{"formula": "Ga1 Mg4 Sr1", "sg": "Cmcm", "xc": "r2SCAN", "ε″ (interband, 3 eV)": 7.8, "ε″ (interband, 5 eV)": 2.1}
{"formula": "Ga1 Hf1 Si1", "sg": "Cmcm", "xc": "r2SCAN", "ε″ (interband, 0.5 eV)": 44, "ε″ (interband, 0.75 eV)": 29, "ε″ (interband, 1 eV)": 22, "ε″ (interband, 1.25 eV)": 18, "ε″ (interband, 1.5 eV)": 17, "ε″ (interband, 2 eV)": 17}
{"formula": "Au1 Ca4 Ir1", "sg": "C2/c", "xc": "r2SCAN", "ε″ (interband, 3 eV)": 5.5, "ε″ (interband, 5 eV)": 4.6}
{"formula": "zincblende CrN", "xc": "r2SCAN", "ε″ (interband, 3 eV)": 8.2, "ε″ (interband, 5 eV)": 3.5}
{"formula": "Hf1 Nb1 Pd1 Ti1", "sg": "P4mm", "xc": "r2SCAN", "ε″ (interband, 0.5 eV)": 71, "ε″ (interband, 0.75 eV)": 64, "ε″ (interband, 1 eV)": 49, "ε″ (interband, 1.25 eV)": 33, "ε″ (interband, 1.5 eV)": 28, "ε″ (interband, 2 eV)": 22}
{"formula": "LaNiZn", "sg": "P-62m", "xc": "r2SCAN", "ε″ (interband, 3 eV)": 11, "ε″ (interband, 5 eV)": 7.0}
{"formula": "BaMg3Pb2", "sg": "C2/m", "xc": "r2SCAN", "ε″ (interband, 0.5 eV)": 20, "ε″ (interband, 0.75 eV)": 23, "ε″ (interband, 1 eV)": 25, "ε″ (interband, 1.25 eV)": 23, "ε″ (interband, 1.5 eV)": 27, "ε″ (interband, 2 eV)": 26}
{"formula": "Co1 Hf1 Rh1 Sc1", "sg": "F-43m", "xc": "r2SCAN", "ε″ (interband, 0.5 eV)": 53, "ε″ (interband, 0.75 eV)": 23, "ε″ (interband, 1 eV)": 19, "ε″ (interband, 1.25 eV)": 16, "ε″ (interband, 1.5 eV)": 14, "ε″ (interband, 2 eV)": 19}
{"formula": "Ag3 Mg2 Sn2", "sg": "Immm", "xc": "r2SCAN", "ε″ (interband, 3 eV)": 13, "ε″ (interband, 5 eV)": 2.7}
{"formula": "Ba2PdGa3Al4", "sg": "P-4m2", "xc": "r2SCAN", "ε″ (interband, 0.5 eV)": 44, "ε″ (interband, 0.75 eV)": 46, "ε″ (interband, 1 eV)": 26, "ε″ (interband, 1.25 eV)": 16, "ε″ (interband, 1.5 eV)": 21, "ε″ (interband, 2 eV)": 27}
{"formula": "Ga1 Ge1 Pt1 Sc1", "sg": "C2/m", "xc": "r2SCAN", "ε″ (interband, 3 eV)": 17, "ε″ (interband, 5 eV)": 10}
{"formula": "Al3 Pt1 Sr1", "sg": "Pnma", "xc": "r2SCAN", "ε″ (interband, 3 eV)": 14, "ε″ (interband, 5 eV)": 6.4}